Computed values

At the MACE-MPA-0 (machine-learned potential) level, B-Ta2O5 [C2/c] (-3% uniaxial strain along [100]) shows an E_strain of 8.289 meV per atom and a uniaxial stress (tension positive) of -7.175 GPa.

At the SG4 level, RuAl2 [I4/mmm] (+1.5% biaxial strain in the (100) plane, other dimensions held) shows an E_strain of 7.507 meV per atom and an avg. in-plane stress (+ = tension) of 5.811 GPa.

According to MACE-MPA-0 (machine-learned potential), FeCo9Pt2 [P3m1, trigonal] (+3% biaxial strain in the (11-20) plane) has an E_strain of 23.53 meV per atom and an avg. in-plane stress (+ = tension) of 10.06 GPa.

At the MACE-MPA-0 (machine-learned potential) level, Ba2LaTaO6 [P2_1/c, monoclinic] (+6.75% shear strain between [001] and [010]) shows an E_strain of 9.400 meV per atom and a shear stress component of 2.962 GPa.

According to MACE-MPA-0 (machine-learned potential), TaMoCo4Al2 [P4/mmm, tetragonal] (+1.5% biaxial strain in the (001) plane, other dimensions held) has an E_strain of 8.421 meV per atom and an avg. in-plane stress (+ = tension) of 6.783 GPa.

At the DFT (PBEsol) level, SrMgSi [Pnma, orthorhombic] (-2% uniaxial strain along [100]) shows an E_strain of 2.993 meV per atom and a uniaxial stress (tension positive) of -1.924 GPa.

At the DFT (PBEsol) level, MnCu4Al5 [P4/mmm, tetragonal] (-2.25% biaxial strain in the (100) plane) (remark: doubtful) shows an E_strain of 5.712 meV per atom.

According to MACE-MPA-0 (machine-learned potential), Ni12AlAgCu2 [P-1, triclinic] (+1.5% biaxial strain in the (010) plane) has an E_strain of 3.260 meV per atom and an avg. in-plane stress (+ = tension) of 2.931 GPa.

According to PET-OMat-S (machine-learned potential), CdAl4SbAs3Se [Pm, monoclinic] (+1.5% biaxial strain in the (100) plane) has an E_strain of 4.360 meV per atom and an avg. in-plane stress (+ = tension) of 1.776 GPa.

At the r2SCAN+rVV10 level, Mo2O2ICl7 [P1, triclinic] (+1.5% biaxial strain in the (100) plane) shows an E_strain of 1.025 meV per atom and an avg. in-plane stress (+ = tension) of 0.566 GPa.

At the DFT (PBEsol) level, MnFeCo3Ni3 [P4mm, tetragonal] (+3.6% biaxial strain in the (001) plane, other dimensions held) (remark: doubtful) shows an E_strain of 32.40 meV per atom.

According to rigid-ion Morse (force field), SnGe2SiO8 [Cmmm, orthorhombic] (-0.8% uniaxial strain along [010]) has an E_strain of 0.818 meV per atom and a uniaxial stress (tension positive) of -3.397 GPa.

At the MACE-MPA-0 (machine-learned potential) level, La2TaNbO8 [P2] (+2.25% shear strain between [100] and [010]) shows an E_strain of 1.129 meV per atom and a shear stress component of 1.141 GPa.

At the MACE-MPA-0 (machine-learned potential) level, CaSc2Pt3 [P4/mmm, tetragonal] (-1.5% uniaxial strain along [001]) shows an E_strain of 1.369 meV per atom and a uniaxial stress (tension positive) of -1.507 GPa.

At the MACE-MPA-0 (machine-learned potential) level, Hf2Ir3Ni3 [Pmmm, orthorhombic] (-0.75% biaxial strain in the (010) plane) shows an E_strain of 1.798 meV per atom and an avg. in-plane stress (+ = tension) of -2.700 GPa.

According to SevenNet-0+D3(BJ) (machine-learned potential), UBi2O6 [P-3m1] (+3% biaxial strain in the (0001) plane) has an E_strain of 16.85 meV per atom and an avg. in-plane stress (+ = tension) of 6.214 GPa.